At the r2SCAN+rVV10 level, wurtzite-structure GaN with 4.17% of its cation sites occupied by Sb (zero external stress, random alloy modelled by one Ga46Sb2N48 SQS, no domain walls) (remark: not checked against measurements) shows an elastic constant C11 of 340 GPa, an elastic constant C12 of 131 GPa, an elastic constant C13 of 99 GPa, an elastic constant C33 of 370 GPa and an elastic constant C44 of 90 GPa. According to LAK on r2SCAN geometries, an O atom (neighbours Ga at 1.87 Å (which has 4 O), Ga at 1.95 Å (5 O), In at 2.25 Å (5 O); H at 2.21 Å; 2.21 Å from the defect) at interstitial H (charge 0; as H on metal; nearest metals Zn at 1.9 Å, In at 2.2 Å, Ga at 2.2 Å, Ga at 3.1 Å and Ga at 3.3 Å) in amorphous In-Ga-Zn oxide (In:Ga:Zn = 1:3:2) (remark: a learned potential made the glass; the structure isn't a minimum in HSE06; this form is never the stable one in HSE06) has an isotropic ¹⁷O hyperfine coupling of -48.0 MHz, a principal ¹⁷O hyperfine value (smallest in size) of -24.5 MHz, a principal ¹⁷O hyperfine value (middle in size) of -25.1 MHz and a principal ¹⁷O hyperfine value (largest in size) of -94.4 MHz. At the HSE06 on r2SCAN+rVV10 geometries level, single-layer SnS2 stacked on polar single-layer Ga2Se3 with the α-In2Se3 structure (1×1-on-1×1 heterostructure, misfit strain in the polar layer, its tetrahedral side in contact, its dipole directed toward SnS2) (remark: not checked against measurements; rough, as the gap is nearly or fully closed) shows a valence band maximum relative to the vacuum above (at 0.24 of the way from Γ to M) of -4.941 eV, a share of the valence band maximum on layer 1 from the bottom of 100 %, a share of the valence band maximum on layer 2 from the bottom of 0.00 %, a conduction band minimum relative to the vacuum above (at M) of -4.938 eV, a share of the conduction band minimum on layer 1 from the bottom of 2 % and a share of the conduction band minimum on layer 2 from the bottom of 98 %. At the r2SCAN+rVV10 level, one H2O molecule in non-crystalline Ta2O5 (TS geometry at one supercell's bottleneck, ringed by 6 Ta and 6 O atoms and centred 2.34 Å from the nearest atom of the empty host, with a closest H–O contact of 1.69 Å) (remark: a learned potential made the glass; for the intact gas, which may also react with the glass) shows a harmonic wavenumber of the guest with the glass held still (highest mode) of 3770 cm-1, a harmonic wavenumber of the guest with the glass held still (2nd highest mode) of 3540 cm-1, a harmonic wavenumber of the guest with the glass held still (3rd highest mode) of 1590 cm-1, a harmonic wavenumber of the guest with the glass held still (4th highest mode) of 600 cm-1, a harmonic wavenumber of the guest with the glass held still (5th highest mode) of 530 cm-1 and a harmonic wavenumber of the guest with the glass held still (6th highest mode) of 430 cm-1.